Calculated properties

Q: What does MACE-MPA-0 (machine-learned potential) give for Rb₂NbCl₆ (Fm3̄m)?
A: The formation energy per atom is -1.76 eV per atom.
When it is measured, the formation enthalpy is -1619 kJ/mol.

Task: estimate the PBEsol result for Ni₂AgCuIn₂ (P3m1) ((112̄0) biaxial strain, ε = -1%) (remark: without LO-TO splitting).
Answer: highest-frequency Γ mode without LO–TO splitting 220 cm-1